Calculated properties

crystal & case & functional & remark & harmonic normal-mode frequency [cm⁻¹] \\
\hline
α-cristobalite SiO₂(101) surface with 4.9 single silanol groups per nm² & band of the bend of OH bonded to Hf and Si (the lower in wavenumber of 2 such; one mode per cell) at the reacting site before the step Hf-O-H* + InMe3 → Hf-O-InMe2* + CH4 (earlier: HfCl4 binds at O-H and loses Cl as HCl, then H2O replaces the grafted group's Cl with OH, releasing HCl (three times)), cell area 1.6 nm² & rev-vdW-DF2 & such values missed their lab check in r2SCAN+rVV10; less sure, as it couples to atoms that were held & 499 \\